{"compound": "MoCrC2", "space_group": "P-3m1", "system": "V_Mo^0 defect, supercell size: 36 atoms, reference: pure elements", "method": "PBE", "remark": "doubtful: it includes the strain energy of another functional's geometry", "defect formation energy [eV]": 4.86}